Computed values

With PBEsol, we obtain for the SnTi2(11-20) surface (P6_3/mmc) (4.7 Å thick film) a DOS near E_F (about ±0.2 eV) of 1.320 states/eV per atom.
Calculations on the InSn(010) surface (C2/m) (11.5 Å thick film) with PBEsol yield a DOS near E_F (about ±0.2 eV) of 0.414 states/eV per atom.
With PBE, we obtain for η-AuSn4 (Ccce) a DOS near E_F (about ±0.2 eV) of 0.440 states/eV per atom.
With r2SCAN, we obtain for the rock salt InP(001) surface (Fm-3m) (8.2 Å thick film) a DOS near E_F (about ±0.2 eV) of 0.520 states/eV per atom.